{"compound": "AlBiSe2", "space_group": "C2/c, No. 15", "method": "DFT-HSE06", "electronic density of states near the Fermi level (within about 0.4 eV) [states/eV per atom]": 0.113}
{"compound": "Y4HfZrZn6", "space_group": "C2/m", "method": "DFT-r2SCAN", "theoretical density [g/cm3]": 6.730, "mean nearest-neighbour distance [Å]": 2.945, "a-axis lattice constant [Å]": 14.75, "lattice parameter b [Å]": 4.900, "cell length c [Å]": 8.498, "β (conventional cell) [degrees]": 125.2}
{"compound": "IrRh3", "space_group": "P-6m2, No. 187", "method": "DFT-PBEsol", "bulk resistivity at room temperature [μΩ-cm]": 9.1}
{"compound": "SrCa4Mg", "space_group": "P4/mmm", "method": "DFT-HSE06", "average volume per atom [A^3/atom]": 42.0}